First-principles data

We ran PBE+D3(BJ) on the (11-20) surface plane of ordered Cd0.4Zn0.6S (space group R3m) (3.9 Å film) and found that its ionisation energy is 6.10 eV.